First-principles data

[hybrid DFT (HSE06)] Ti4Ag in I4/mmm: DOS within ~0.2 eV of E_F = 0.847 states/eV per atom
[DFT (PBEsol)] orthorhombic IrPt₂Cu in Pmmm: volume per atom = 14.0 A^3/atom
[DFT (PBEsol)] orthorhombic LaTi₃ in Cmmm: calculated VBM–CBM gap = 0.00 eV
[DFT (r2SCAN)] orthorhombic Hf₂AlSi₂ in Immm, (010) plane strained biaxially by -0.8%: lattice parameter a = 3.815 Å, lattice parameter b = 5.605 Å, lattice parameter c = 7.693 Å, mass per unit volume = 8.886 g/cm^3, mean nearest-neighbor separation = 2.552 Å, minimum first-shell coordination distance d_min of Hf = 2.755 Å